{"formula": "lanthanum nickel gallium arsenide La₂Ni₂GaAs", "sg": "P6̄m2", "xc": "HSE06", "theoretical band gap [eV]": 0.00}